First-principles data

TiAg (I4₁/amd) by HSE06 (remark: doubtful) => θD from the mean sound velocity 302.6 K
AuPbSeF (P4/nmm) by r²SCAN => θD from the mean sound velocity 184.6 K